First-principles data

Formula, Space group, Functional, Result
MnNi2Al, Fm-3m, PET-OMat-S (machine-learned potential), lowest optical phonon at the zone centre (negative if imaginary) 165.2 cm⁻¹
MoSbSi, I4mm, DFT-PBEsol, lowest optical phonon at the zone centre (negative if imaginary) 145.3 cm⁻¹; resistivity from phonons at 300 K (in the basal plane) 22.41 μΩ cm; resistivity from phonons at 300 K (along c) 14.09 μΩ cm; electron-phonon coupling constant λ 0.587; electrons' mean free path at 300 K 5.961 nm
AlCsSi, P-6m2, WC, lowest optical phonon at the zone centre (negative if imaginary) 70.85 cm⁻¹
As4BIn3, Pmm2, DFT-PBEsol, lowest optical phonon at the zone centre (negative if imaginary) 41.06 cm⁻¹